Computed values

Crystal, Symmetry, System, experiment, Functional, Work function Φ [eV]
Li6Mg, "R-3, rhombohedral", (6-4-21) facet, -, r²SCAN, 2.97
SrLa3Te4, R-3m, (01-18) surface, -, r2SCAN+rVV10, 2.82
Ta2Nb2C3, C2/m, (201) surface, -, r²SCAN, 3.48
CaTi4Rh5, "P4/mmm, tetragonal", (0 0 1) facet, -, r²SCAN, 1.98
A15 Nb3Ga, "Pm-3n, cubic", (1 1 1) facet, -, r²SCAN, 3.86
Y4TeS2, "R-3m, rhombohedral", (01-15) facet, -, r2SCAN+rVV10, 2.94
CaAg2Si2, I4/mmm, (110) surface, -, r²SCAN, 3.94
Ge3Te4, "R-3m, rhombohedral", (0001) facet, -, r²SCAN, 4.91
CaAg2, "Imma, orthorhombic", (0 1 1) facet, -, r²SCAN, 3.01
Cu2TeSe2, C2/m, (112) surface, -, r2SCAN+rVV10, 5.00
Zr3Cu4Si2, "P-62m, hexagonal", (20-21) facet, -, r²SCAN, 4.01
body-centered tetragonal indium, -, (1 0 0) facet, "In (I4/mmm): work function = 4.09 eV (polycrystal, photoelectric effect)", r²SCAN, 3.93